With PET-OMAD-S (machine-learned potential), we obtain for Se2S in P1 (remark: doubtful: it includes the strain energy of another functional's geometry) an enthalpy of mixing ΔH_mix with respect to pure P3121 selenium and P3121 sulfur of 26.58 meV atom⁻¹.